Computed values

At the HSE06 level, As₃GeHg₂PSn (space group No. 1) (remark: doubtful: it includes the strain energy of another functional's geometry) shows an enthalpy of mixing ΔH_mix from the I4̄ end members Hg₂SnGeAs₄ and Hg₂SnGeP₄ of 3.763 meV per atom.

According to HSE06, Hg2SnGeAsP3 (space group P1) (remark: doubtful: it includes the strain energy of another functional's geometry) has an enthalpy of mixing ΔH_mix from the I4̄ end members Hg₂SnGeAs₄ and Hg₂SnGeP₄ of 4.358 meV per atom.